DFT results

Q: What does r2SCAN give for rhombohedral lead orthophosphate?
A: The total magnetic moment per atom is 0.0 Bohr magnetons per atom.

Q: What does r2SCAN give for NbIBr in F-43m?
A: The average volume per atom is 27 Å³ per atom.

Task: estimate the r2SCAN result for cubic Laves phase lanthanum dialuminide in Fd3̄m, #227.
Answer: average volume per atom 22 Å³ per atom

Q: What does r²SCAN+rVV10 give for KNaZn2P2 in P-3m1?
A: The average volume per atom is 21 Å³ per atom.